| Crystal | Space group | Functional | Result |
|---|---|---|---|
| NaCl-type CdS | - | Boltzmann transport at a constant relaxation time (r²SCAN's bands fitted to HSE06's, with spin-orbit coupling) | peak power factor with electrons at 600 K for 10 fs 18.1 μW/(cm K²); peak power factor with electrons at 600 K for 10 fs along the best axis 18.1 μW/(cm K²); peak power factor with holes at 600 K for 10 fs 234.0 μW/(cm K²); peak power factor with holes at 600 K for 10 fs along the best axis 234.0 μW/(cm K²); conductivity mass with 10²¹ holes per cm³ at 600 K 0.49 mₑ; Seebeck coefficient with 10²¹ holes per cm³ at 600 K from the bands alone 202.3 μV/K |
| Mg5CdS6 | C2/m | Boltzmann transport at a constant relaxation time (r²SCAN's bands fitted to HSE06's, with spin-orbit coupling) | peak power factor with electrons at 600 K for 10 fs 20.6 μW/(cm K²); peak power factor with electrons at 600 K for 10 fs along the best axis 22.8 μW/(cm K²); peak power factor with holes at 600 K for 10 fs 52.1 μW/(cm K²); peak power factor with holes at 600 K for 10 fs along the best axis 64.1 μW/(cm K²); conductivity mass with 10²¹ electrons per cm³ at 600 K 0.47 mₑ; Seebeck coefficient with 10²¹ electrons per cm³ at 600 K from the bands alone -43 μV/K |